Task: estimate the PET-OMat-S+D3(BJ) (machine-learned potential) result for Zr3Ge3N8 (C2).
Answer: formation energy from the elements -0.80 eV/atom